## ZnIrFe₁₄ in Cmmm
DFT (r2SCAN) results
formation energy from the elements: 0.0 eV atom⁻¹

## ScAu5 in C2/m
DFT (r2SCAN) results
3d-projected local density of states at the Fermi level per eV per scandium atom: 0.73
5d-projected local density of states at the Fermi level per eV per gold atom: 0.091

## K2Ca2Ge2O7 in P-31m
DFT (r2SCAN) results
avg. Bader charge (K): 0.85 e
avg. Bader charge (Ca): 1.60 e
avg. Bader charge (Ge): 2.42 e
avg. Bader charge (O): -1.39 e

## Ni₂Mn₃WP₆O₂₄ in P1
r2SCAN+U results
second-order elastic constant C44: 44.9 GPa
second-order elastic constant C55: 34.3 GPa
second-order elastic constant C66: 46.1 GPa
second-order elastic constant C14: -15.6 GPa
second-order elastic constant C15: 6.2 GPa
second-order elastic constant C16: -5.5 GPa

## CuCaP₂O₇ in P2₁/c
hybrid DFT (HSE06) results
maximum magnitude of the atomic-sphere moment μ(Cu): 0.79 μ_B

## AuPd₈V₂ in C2/m
DFT (r2SCAN) results
second-order elastic constant C46: -3.5 GPa

## MgNi6P4 in P-6m2
DFT (r2SCAN) results
ratio of absorption cross-section to particle volume for a small sphere suspended in water at wavelengths of 400 to 700 nm: 17 μm²/μm³
ratio of absorption cross-section to particle volume for a small sphere suspended in water at wavelengths of 700 to 1350 nm: 6.8 μm²/μm³

## AgMg₂La in Cmcm
DFT (r2SCAN) results
calculated E_gap: 0.0 eV

## LiRaBiSe3 in P21/m
r2SCAN+rVV10 results
volume: 29 Å³/atom

## Mo₂Y₃N₆ in I4/mmm
DFT (r2SCAN) results
4d-projected local density of states at the Fermi level per eV per yttrium atom: 0.22
4d-projected local density of states at the Fermi level per eV per molybdenum atom: 0.90
2p-projected local density of states at the Fermi level per eV per nitrogen atom: 0.17

## C₁₂H₁₂CoN₄O₄ in C2/c
r2SCAN+rVV10 results
number of electrons in occupied 3d states per Co atom: 7.2
VBM-referenced center of mass of the occupied Co 3d partial DOS: -1.90 eV
number of electrons in occupied 2p states per C atom: 2.5
VBM-referenced center of mass of the occupied C 2p partial DOS: -5.83 eV
number of electrons in occupied 2p states per O atom: 4.7
VBM-referenced center of mass of the occupied O 2p partial DOS: -4.82 eV

## C8H12ClN3O3S in P21
r2SCAN+rVV10 results
energy above the convex hull: 207 meV/atom
cohesive energy Ec: 4.53 eV atom⁻¹
crystallographic density Dx: 1.67 g/cm³

## Tl3PS4 in Pnma
r2SCAN+rVV10 results
Bader volume averaged over Tl sites: 29.9 Å3
Bader volume averaged over P sites: 10.0 Å3
Bader volume averaged over S sites: 28.0 Å3

## Rh₃NiSr₂ in R3̄m
DFT (r2SCAN) results
Bader volume averaged over Sr sites: 16.5 Å3
Bader volume averaged over Ni sites: 15.6 Å3
Bader volume averaged over Rh sites: 20.6 Å3

## Ni₂ZrMg in Fm3̄m
DFT (r2SCAN) results
magnetic moment per atom: 0.0 μB/atom

## AlAu₄La₂Ge₃ in P4̄m2
DFT (r2SCAN) results
Fermi-level density of states g(EF) in the presence of SOC: 0.33 per eV per atom